DFT results

Calculations on Cu₃Mg₂O₆V in C2/m with r2SCAN+rVV10 yield a density of 4.92 g cm⁻³, an energy relative to the most stable decomposition products of 54 meV atom⁻¹ and a crystal binding energy relative to isolated atoms of 5.13 eV per atom.